| formula | symmetry | case | theory | result |
|---|---|---|---|---|
| Cu3Hf2Sc | P4/mmm | fixed ScHf2Rh3 cell | r2SCAN+SOC | density of states within about 0.2 eV of the Fermi energy 1.067 states/eV per atom |
| Al4P2AsSb | Pmm2 | - | GFN1-xTB (tight binding) | volume 22.2 A^3/atom |
| CsRb2MgBr5 | Immm | +0.75% biaxial strain in the (100) plane | DFT (r2SCAN) | theoretical direct gap Eg,dir 4.498 eV |
| CuZnZr4 | P4/mmm | fixed Ti4CuZn cell | DFT (r2SCAN) | average nearest-neighbor distance ⟨dNN⟩ 2.664 angstrom; mean distance between the zirconium site and the 12 closest atoms 2.853 angstrom |
| Hg6S2SeTe3 | P1 | - | PET-MAD-S 1.6 (machine-learned potential) | bulk modulus B 44 GPa |
| Sc3Pd2Cu | P4/mmm | - | DFT-PBEsol | electron-phonon resistivity at 300 K 16.5 μΩ cm |
| Cu4KP3 | R-3m | - | DFT-PBEsol | lowest Γ-point phonon frequency excluding acoustic modes (imaginary reported as negative) 68.26 cm^-1 |
| Hf2N2S | Immm | - | DFT (r2SCAN) | E_form -2.04 eV per atom |